First-principles data

## AlInZn₃Se₃S₃ (P1, No. 1)
HSE results
remark: doubtful: it includes the strain energy of another functional's geometry
E_mix (ref. Zn₃InAlSe₆ and Zn₃InAlS₆, both R3): 1.258 meV/atom